According to r2SCAN, In2GaAs2Sb in P3m1 (+1.6% uniaxial strain along [0001]) has an a-axis length of 4.308 angstrom, a cell length c of 10.82 angstrom, a ρ_calc of 5.450 g cm⁻³, a mean nearest-neighbor separation of 2.603 angstrom, a min. Ga–1NN distance of 2.479 angstrom and a longest Ga bond length in the first coordination shell of 2.593 angstrom.
At the r2SCAN+D3(BJ) level, In2N in R-3m (on the lattice of Sc2N) shows a lowest Γ-point phonon frequency excluding acoustic modes (imaginary reported as negative) of 30.99 cm-1.
According to PET-OMat-S (machine-learned potential), MoSi2-type Au2Al (+1.6% uniaxial strain along [110]) (remark: without LO-TO splitting) has a highest-frequency Γ mode without LO–TO splitting of 199 cm-1.
According to HSE06+D3(BJ), V3S2 in I4/mmm (at 6 GPa) has a lowest Γ-point phonon frequency excluding acoustic modes (imaginary reported as negative) of 137.5 cm-1.
According to BEEF-vdW, Ga3AsSe3Te3 in R3m has an electronic density of states near the Fermi level (within about 0.2 eV) of 0.283 states/eV per atom.
At the HSE06 level, TaVPt2Al2 in P-4m2 shows an average volume per atom of 17.4 Å^3/atom.
At the PBEsol level, BaB2GeO6 in R-3 (+0.75% uniaxial strain along [0001]) shows an elastic strain energy of 0.165 meV/atom and a σ (uniaxial, tension positive) of 0.608 GPa.
At the PBEsol level, calcium diazenide in I4/mmm shows an average volume per atom of 12.4 Å^3/atom.
According to HISS, Al3In2P4Sb in P1 has a m_h* (harmonic average over directions) of 0.288 m₀, a G_VRH of 44.29 GPa, a Hill-averaged Young's modulus of 112.2 GPa, a maximum zone-centre vibrational frequency of the computational cell of 443.5 cm-1, a formation energy referenced to the I-4 phases of In5P4Sb and Al5P4Sb of 4.142 meV/atom and a Poisson's ratio (Voigt–Reuss–Hill average) of 0.266.
At the SevenNet-l3i5 (machine-learned potential) level, YCuAl5 in P4/mmm (remark: without LO-TO splitting) shows a highest-frequency Γ mode without LO–TO splitting of 312 cm-1.
According to r2SCAN+D3(BJ), KMgCdInSe2S2 in C2 has a maximum zone-centre vibrational frequency of the computational cell of 334.4 cm-1.
At the evGW@r2SCAN level, KNaTl2I4 in P2/m (-1.5% uniaxial strain along [100]) shows a calculated min. direct gap of 4.854 eV.